PBEsol predicts that a (010) slab of Sr4SSe3 (No. 13) (film 8.7 angstroms in thickness) has a surface energy of 0.77 J/m². PBEsol predicts that a (100) slab of VTa2Si2 (No. 127) (film 9.7 angstroms in thickness) has a surface energy of 2.86 J/m². SevenNet-0+D3(BJ) (machine-learned potential) gives a (11-20) slab of NiBaF6 (No. 166) (film 7.3 angstroms in thickness) a surface energy of 0.27 J/m². r²SCAN predicts that a (010) slab of monoclinic RuP4 (film 9.3 angstroms in thickness) has a surface energy of 1.90 J/m².